DFT results

α-aluminum oxide, Cl substituting for O neighboring a H interstitial defect, charge +1, spin 1/2, about C1 symmetry, nucleus: Al with 5 O at 1.78 to 2.04 Å, 1 H at 1.83 Å and 1 Cl at 2.26 Å, 1.83 Å from the atom with the most spin by r²SCAN on HSE06 geometries (remark: this charge is never the stable one) → quadrupole coupling eQVzz/h of ²⁷Al -4.35 MHz, net spin on the atom (in its Voronoi cell) 0.008 electrons
AlN (aluminum nitride), C interstitial defect, charge 0, spin 1, about Cs symmetry, nucleus: Al with 4 N at 1.81 to 1.87 Å, 2.81 Å from the atom with the most spin by r²SCAN on HSE06 geometries (remark: the ground state is unsure) → quadrupole coupling eQVzz/h of ²⁷Al 6.12 MHz, net spin on the atom (in its Voronoi cell) 0.041 electrons